Simulation summary

compound  method  remark  W_sep (to plain, relaxed crystal faces) [J/m^2]  energy per unit area to cleave the defect-free crystal along the boundary planes [J/m^2]
(20-23) twin boundary in MoP with the WC structure  r2SCAN meta-GGA  not checked against measurements  3.52  4.76